DFT results

r²SCAN predicts that Rh₄SiSb₃ [Pm] has a reflectance at 450 nm of 47 %, a reflectance at 550 nm of 51 %, a reflectance at 633 nm of 50 % and a reflectance at 650 nm of 50 %.